Calculated properties

## WF₆ on GaN(0001) covered by Cl at three-quarters of a monolayer, counted per top Ga atom, coverage 0.95 per nm², intact
RPBE-D3//r2SCAN+rVV10 results
remark: not checked against measurements; the slab has an unscreened polarization field
ΔE_ads (negative means binding): -0.22 eV

## Ga_Al defect near the interface between amorphous Al₂O₃ and the amorphous In₃GaZn₂O₈ beneath it, 1.7 Å into the amorphous Al2O3 from interface 1, at a site bonded to 4 O, Fermi level at the VBM of amorphous In3GaZn2O8, against α-Ga and fcc Al
HSE results
remark: one site in one model; a hybrid's energy for a metal is a doubtful reference; not checked against measurements
formation energy (q = 0): 2.92 eV

## ZrO₂:Sn (6.25 cat%) in the monoclinic P21/c phase, clamped to the polar phase's (111) plane at 0% biaxial strain, in its own lowest orientation, one quasi-random Zr30Sn2O64 cell
DFT-LDA results
remark: not checked against measurements; the monoclinic phase is strongly distorted
energy above the polar Pca2_1 film: 45.3 meV per formula unit

## cubic Y2O3 [Ia-3], Zr on Y's site, on the Y site with 6 O neighbours at a mean 2.28 Å, net spin 1 μB at charge 0 and 0 μB at charge -1, in a metastable form at charge -1
r²SCAN results
remark: such values missed their lab check
Franck–Condon shift dFC in charge state 0, from the geometry of charge state -1: 0.96 eV
Huang-Rhys parameter for charge state 0, from the relaxed geometry of charge state -1: 28
effective mode energy in charge state 0, one-dimensional 0/-1 configuration coordinate: 28 meV
effective mode energy in charge state -1, one-dimensional 0/-1 configuration coordinate: 29 meV

## *Pt(CH₂CHCH) → *Pt + *CH₂CHCH on Pt(111)
r2SCAN+rVV10//rev-vdW-DF2 results
remark: the same calculation in rev-vdW-DF2 missed its lab check
activation energy from the adsorbed reactant: 0.68 eV

## hydroxylated α-Al2O3(0001), with 15.3 bridging OH per nm², band of the Si-O stretch of O bonded to two Al and Si (one mode per cell) at the reacting site before the step O-H* + O-SiMe2(NMe2)* → (O)2SiMe2* + HNMe2 (earlier: SiMe2(NMe2)2 binds at O-H and loses NMe2 as HNMe2), 1.4 nm² cell
GGA-PBEsol results
average length of the stretching bonds: 1.652 Å

## RuAl(110) with a terrace Br coverage of 1.0 nm⁻², etch step *Ru + *Br → RuBr(g) (the Ru is an adatom, and takes Br from the terrace), 1.00 nm² cell
rev-vdW-DF2//r2SCAN+rVV10 results
remark: not checked against measurements; its electronic state is in doubt; r2SCAN+rVV10's magnetism here may be an artefact
activation energy Ea: 0.17 eV
backward barrier from the adsorbed product state: 0.34 eV

## the reaction Ni(iPr-amd)2* → Ni(CH3CH(CH2)NC(CH3)NCH(CH3)CH3)(iPr-amd)* + H* on Al/Ni-terminated NiAl(110) precovered with 4.9 C2H5 per nm², 1.64 nm² cell, iPr-amd: N,N'-diisopropylacetamidinate
rev-vdW-DF2 results
remark: the barrier may be too high, as the path starts above the reactants' lowest state
C-H separation at the saddle point for the dissociating bond: 1.72 Å
absolute value of the transition-state imaginary frequency, frozen slab: 938 cm-1
q_ads(TS), net Bader charge: -0.28 e
zero-point energy contribution to the forward activation barrier: -0.17 eV